Calculated properties

formula; space group; case; theory; remark; result
ordered In0.75Al0.25As0.5Sb0.5; Cmm2; +1% strain along the [010] axis, no transverse cell relaxation; HSE06; -; "calculated E_g^dir 0.440 eV; strain energy per atom 0.911 meV per atom; uniaxial stress (tension positive) 0.963 GPa"
Rh7 Ti1; Fm-3m; -; SevenNet-l3i5 (machine-learned potential); -; E_f -0.33 eV/atom
Li4Cl3Br; Pm-3m; -; TASK; -; calculated E_g^dir 9.127 eV
InSnSb; F-43m; on the lattice of InSnBi; GGA-PBEsol; -; lowest zone-center optical phonon frequency (negative if imaginary) 65.31 cm⁻¹
CuNi2Co3; P4/mmm; -; GGA-PBEsol; -; "shear sound speed (polycrystalline) 3.347 km s⁻¹; θ_D from elastic constants 506.9 K"
Ag4 P2 Sr1; R-3m; -; AM05; -; average DOS within approximately ±0.2 eV of the Fermi level 0.114 states/eV per atom
Ag1 Rh1 Se2; R3m; cell parameters taken from KRhSe2; r²SCAN; -; calculated E_g^dir 0.419 eV
Pd2 Rh1 Sn1; P4/mmm; cell parameters taken from RhNi2Sn; MACE-MPA-0 (machine-learned potential); without LO-TO splitting; maximum zone-center phonon frequency (no LO-TO splitting) 294 cm⁻¹
Fr4 Sb2 Zn1; R-3m; -; HISS+SOC; -; lowest zone-center optical phonon frequency (negative if imaginary) 18.19 cm⁻¹
ThCr2Si2-type GdIr2Si2; -; +1% isotropic strain within the (001) plane; rev-vdW-DF2+U+SOC; -; "average DOS within approximately ±0.4 eV of the Fermi level 0.346 states/eV per atom; highest spin moment of any atom 6.876 Bohr magnetons; maximum magnitude of the site-projected orbital moment 0.001 Bohr magnetons"
ZrV2N3; R32; -; MACE-MPA-0 (machine-learned potential); -; E_f -1.18 eV/atom
Al1 O7 Sc1 Si2; C2; -; r²SCAN; -; "lowest zone-center optical phonon frequency (negative if imaginary) 110.0 cm⁻¹; orientationally averaged electronic relative permittivity ε_r,∞ 3.185; mean long-wavelength refractive index 1.785"
O6 Pb1 Ru1 Sc2; R3; -1% isotropic strain within the (0001) plane; HSE06; -; volume 12.5 A^3/atom
Al1 Cu1 Ga1 Hf1; Pmmm; -; r²SCAN; without LO-TO splitting; maximum zone-center phonon frequency (no LO-TO splitting) 331 cm⁻¹
Cd1 Cl6 K1 Sb1; P312; -; optPBE-vdW; -; volume 30.8 A^3/atom
Ag1 B1 Cu1 Ga1 O4; I-4; -; HSE06; -; E_f -1.41 eV/atom